Calculated properties

formula; space group; case; functional; remark; result
ZnMnScS₄; Imma; evaluated at temperature T = 300 K; r2SCAN meta-GGA; "metallic, and in good metals electrons carry most of the heat; the lattice part leaves out scattering by electrons, so may be too high"; "phonon thermal conductivity 5.5 W m⁻¹ K⁻¹; isotope-pure lattice thermal conductivity (LTC) 5.5 W m⁻¹ K⁻¹; lattice thermal conductivity of a polycrystal with 100 nm grains 3.1 W m⁻¹ K⁻¹; lattice thermal diffusivity 2.8 mm²/s; volumetric heat capacity at constant volume 1.93 MJ/(m³ K); anharmonic phonon linewidth as a percentage of phonon frequency (weighted by heat capacity) 2.6"
otavite (CdCO3); R-3c; at 600 K; r2SCAN meta-GGA; -; "percentage ratio of third-order to harmonic forces under classical thermal sampling 19; Γ_4ph as a percentage of Γ_total for heat-carrying phonons 28; coherence contribution to lattice thermal conductivity in percent 20"